Calculated properties

Formula; Space group; Functional; Result
Li2Ta2OSeF8; P4/n; r2SCANh; magnetization M 0.00 μB per atom
ZnCo2O4; Fd-3m; r2SCAN+U+rVV10; compression modulus 235 GPa